DFT results

Task: estimate the LDA result for IrMnMoGe (#216).
Answer: net spin moment 0.53 μ_B/atom

Task: estimate the r2SCAN result for SnReTeS2Se (#8) (-3% (010) biaxial strain).
Answer: unit cell dimension a 12.11 Å, b-axis lattice constant 7.135 Å, c-axis lattice parameter 8.861 Å, density 6.752 g/cc, average nearest-neighbor distance 2.468 Å and min. S–1NN distance 2.331 Å

Q: What does HSE06 give for Ga3B2As4Sb (#8) (remark: doubtful: it includes the strain energy of another functional's geometry)?
A: The formation energy is -0.14 eV per atom.

Q: What does LDA give for CdGa2SiO6 (P-6m2)?
A: The electronic density of states near the Fermi level (within about 0.2 eV) is 0.066 states/eV per atom.